Compound; Case; Functional; Remark; Thermodynamic charge transition level ε(+3/+1) referenced to the GaN valence band maximum [eV]
an N vacancy near the interface of Al2O3 on GaN(0001); 0.9 Å into the GaN from interface 2, the N face, (000-1), of GaN against Al2O3; HISS; "one site in one model; a lower state of another sort isn't counted; the same calculation in HSE06 missed its lab check"; 1.17